DFT results

DFT (LDA) predicts that RbK₂ScCl₆ (rubidium potassium scandium chloride) (space group No. 148) (uniaxial [112̄0] strain of +1.5%, laterally clamped) has a strain-induced change in total energy of 0.806 meV atom⁻¹ and an axial stress under uniaxial loading (tensile positive) of 0.569 GPa. DFT-r2SCAN predicts that Hf₂Si₃C₅ (space group No. 44) (remark: without LO-TO splitting) has an ω_max(Γ) of 905 1/cm. DFT-r2SCAN gives Ga₃AlN₃Sb (space group No. 156) an average volume per atom of 15.3 Å3/atom. vdW-DF-C09 predicts that Na₂NiZnO₄ (sodium nickel zinc oxide) (space group No. 10) (remark: doubtful: it includes the strain energy of another functional's geometry) has an E_form of -1.47 eV atom⁻¹. rSCAN gives VRu₂Si (vanadium ruthenium silicide) (space group No. 123) a calculated band gap of 0.00 eV. DFT-HSE06 gives LiYS2 (space group R-3m) a calculated E_g^dir of 4.012 eV. DFT-PBEsol predicts that BaYTe₂F (space group No. 123) has an electron effective mass m* of 0.22 m0. rVV10 predicts that Ge₂O₃ (space group No. 148) has a bulk modulus of 49 GPa. DFT-PBEsol predicts that GaScIn₂N₄ (gallium scandium indium nitride) (space group No. 8) ((100) biaxial strain, ε = -1%) has a calculated E_g^dir of 1.649 eV. MS-B86bl gives intermetallic SrRuGa (space group No. 129) an electronic density of states near the Fermi level (within about 0.2 eV) of 0.581 states/eV per atom. PBEsol+DMFT gives titanium monoboride (TiB) (space group No. 141) a highest long-lived on-site d-electron moment in the paramagnetic (PM) phase of 0.120 μB, a largest unscreened (instantaneous) d-shell local moment of 1.577 μB and a quasiparticle mass enhancement of 1.148. DFT-r2SCAN predicts that intermetallic InNiBi (space group No. 216) (remark: without LO-TO splitting) has an ω_max(Γ) of 141 1/cm. DFT (LDA) gives K₄GaB₃C₄ (space group No. 44) (remark: doubtful: it includes the strain energy of another functional's geometry) a mixing energy relative to KBC and KGaC in the P63/mmc structure of 125.4 meV atom⁻¹. DFT (LDA) gives intermetallic TiV₄W (space group No. 216) an electronic density of states near the Fermi level (within about 0.2 eV) of 1.558 states/eV per atom. DFT-PBEsol gives intermetallic AuPd₂Zn (space group No. 123) a lowest zone-center optical phonon frequency (negative if imaginary) of 84.98 1/cm. DFT-PBEsol gives ScPt2Zn3 (space group P6/mmm) (-0.5% biaxial strain in the (0001) plane) an average volume per atom of 15.8 Å3/atom.